Computed values

Formula & Symmetry & Case & Theory & E_vac − EF [eV] \\
\hline
BaIn₂Ga (010) & Amm2, No. 38 & 10.1-Å-thick slab & PBEsol & 3.54 \\